DFT results

| Compound | Space group | Functional | Result |
|---|---|---|---|
| C6H12F6N2OSi | #4 | r2SCAN+rVV10 shifted to the HSE06 gap | index of refraction at 589 nm for light polarized 4° from the c-axis 1.51; refractive index n_b at 589 nm 1.61; 589 nm index of refraction with vibration direction approximately normal to (100) 1.67 |
| strontium iron tungstate | #2 | r2SCAN+U shifted to the HSE06 gap | index of refraction at 589 nm for light polarized 42° from the c-axis 2.43; 589 nm refractive index along an indicatrix axis inclined at 19° to a 2.46; index of refraction at 589 nm for light polarized 49° from the c-axis 2.64 |